Calculated properties

| crystal | space group | system | theory | remark | result |
|---|---|---|---|---|---|
| monoclinic ZrO2 | P21/c | Ca on Zr's site next to interstitial F, charge -3, atom: Ca with 7 O at 2.25 to 2.48 Å and 1 F at 2.47 Å, part of the defect | r2SCAN ΔSCF | such values missed their lab check, which had only other elements | Ca 2p binding energy minus that of calcium substituting for zirconium in charge state -2 0.25 eV; initial-state component of the Ca 2p XPS chemical shift, referenced to calcium substituting for zirconium in the -2 charge state 0.25 eV; core-hole screening contribution to the Ca 2p binding-energy shift with respect to substitutional Ca_Zr with charge -2 0.00 eV |
| rhombohedral LaAlO₃ | R3̄c | Si-Ca pair (Si(Al)–Ca(La)), charge 0, atom: Ca with 12 O at 2.49 to 2.88 Å, part of the defect | HSE06 ΔSCF on r2SCAN geometries | such values missed their lab check, which had only other elements | Ca 2p binding energy minus that of calcium substituting for lanthanum in charge state -1 0.11 eV |